Calculated properties

When tetragonal Ag2 Ca1 S4 Sn1 (No. 111) is calculated with r2SCAN's bands fitted to HSE06's (with spin-orbit coupling), the HSE06 band gap of the underlying bands, including spin–orbit coupling is 1.79 eV.
When monoclinic Fe1 Sb1 Se1 (No. 14) is calculated with r2SCAN's bands fitted to HSE06's (with spin-orbit coupling), the HSE06 band gap of the underlying bands, including spin–orbit coupling is 1.14 eV.
We ran r2SCAN's bands fitted to HSE06's (with spin-orbit coupling) on monoclinic Ag1 Hf1 Rb1 Te3 (No. 11) and found that its HSE06 band gap of the underlying bands, including spin–orbit coupling is 0.59 eV.
We ran r2SCAN's bands fitted to HSE06's (with spin-orbit coupling) on Zn2SeS (P-4m2) and found that its HSE06 band gap of the underlying bands, including spin–orbit coupling is 2.58 eV.